Within r2SCAN+U+rVV10 shifted to the HSE06 gap, RbSrTiBr6 in Cc is found to have a calculated offset of the absorption onset above the band gap of 0.11 eV, a lowest photon energy with direct absorption coefficient α_dir ≥ 10 μm⁻¹ of 3.90 eV, a direct absorption coefficient at 589 nm of 0.00 per μm and a theoretical maximum power conversion efficiency of a 0.5 μm thick solar cell from direct absorption of 3.6 %.